DFT results

[DFT-r2SCAN] barium sulphate (I4_1/amd): formation energy = -2.41 eV per atom [experimental value: BaSO4 (Pnma): formation enthalpy = -1465 kJ/mol (298.15 K)]
[diffusion Monte Carlo on cohesion (with LDA's fixed nodes)] Cs2BaI4 (I-42d): cohesive energy by diffusion Monte Carlo = 3.25 eV per atom
[r²SCAN+U] Ni2MnGeO6 (P-1): largest atomic moment = 2.85 μB, magnetisation = 0.00 T, lead of parallel spins over the best other order = -5 meV per magnetic atom
[DFT-r2SCAN] Nb3NiSi2 (Pnma): volume = 14.9 Å³ per atom
[DFT-r2SCAN] VMn7C (P4/mmm): density = 6.27 g/cm³, energy above competing phases = 56 meV/atom, cohesive energy = 3.96 eV/atom, states at Fermi level = 0.60 per eV per atom
[DFT (LDA)] Ti5W (C2/m): formation energy = 0.04 eV per atom
[DFT-r2SCAN] CuCrZrS4 (P4122): computed band gap = 0.48 eV
[DFT-r2SCAN] Sc2GaP (Cmcm): formation energy = -1.18 eV per atom
[r²SCAN+rVV10] Pt4CuSb3 (Cmcm): volume = 19.2 Å³ per atom
[r²SCAN+U] Cu2PdO3 (C2/c): density = 6.86 g/cm³, energy above competing phases = 2 meV/atom
[DFT-r2SCAN] Ti4Fe3CoSb4 (P-43m): net magnetic moment = 0.25 μB per atom
[DFT-r2SCAN] Ni8Be3AlSi4 (R3): density = 6.35 g/cm³, energy above competing phases = 15 meV/atom, cohesive energy = 4.95 eV/atom, states at Fermi level = 0.15 per eV per atom
[DFT-r2SCAN] Sn2TcO6 (Pbcn): density = 6.86 g/cm³, energy above competing phases = 41 meV/atom, cohesive energy = 5.07 eV/atom
[DFT-r2SCAN] Cs2K3Ti2F13 (Cm): formation energy = -3.44 eV per atom
[DFT-r2SCAN] CeYPaO6 (Cmmm): bulk modulus = 204 GPa
[r²SCAN+U] manganous ferrite (Imma): computed least direct gap = 1.41 eV
[DFT-r2SCAN] Y5C (C2/m): largest atomic moment = 0.56 μB, magnetisation = 0.00 T, size of the spin polarisation at Fermi level = 0.00 %, lead of parallel spins over the best other order = -127 meV per magnetic atom
[r²SCAN+rVV10] Hg2PoTe (Cmmm): net magnetic moment = 0.00 μB per atom
[r²SCAN+U+rVV10] Hg2MnF6 (P2/c): formation energy = -2.06 eV per atom
[r²SCAN+rVV10] ordered Hg0.75Cd0.25O (R-3m), (10-14)-oriented surface: surface energy = 0.49 J/m²
[DFT-r2SCAN] MgPo (P63mc): density = 5.25 g/cm³, energy above competing phases = -402 meV/atom, cohesive energy = 2.72 eV/atom [experimental value: MgPo (NiAs type, P63/mmc): density = 6.7 g/cm³ (calculated from lattice parameters)]
[DFT-HSE06] Ca2(BO3)F (Pnma): computed band gap = 6.09 eV
[DFT-r2SCAN] Ba2Ru2ZnSb4 (I4/mmm): formation energy = -0.41 eV per atom
[DD-RSH-CAM] tricalcium dinitride (C2/m): computed excess of the least direct gap over the band gap by DD-RSH-CAM = 0.16 eV